crystal, symmetry, system, functional, ΔHf [eV per atom]
tetragonal SrThB4C4, P4/m, non-spin-polarized, r²SCAN, -0.42
Ba2AuP, I41/amd, -, r²SCAN, -1.00
hexagonal KMo3Te3F, P63/m, -, r²SCAN+rVV10, -0.81
rhombohedral Gd2Co6Ni9Rh2, R-3m, -, PBE, -0.15
Ti3BeN, Cmcm, -, r²SCAN, -0.95
cubic KIr4O8, F-43m, -, PBEsol, -0.71
tetragonal RbLuF4, P4/mmm, -, PBE, -3.57
tetragonal KLaIrH5, P4/nmm, -, r²SCAN, -0.60